{"compound": "gas-phase abstraction Nb((CH3)3CN)(N(CH3)2)3 + H → Nb(CH3C(CH2)(CH3)N)(N(CH3)2)3 + H2", "method": "ωB97X-D3(BJ)", "Hirshfeld stockholder charge on the first product's niobium atom [e]": 0.78, "bond length d_H-H (new bond in product 2) [Å]": 0.76, "Mayer bond order of the newly formed hydrogen–hydrogen bond in the second product": 1.00}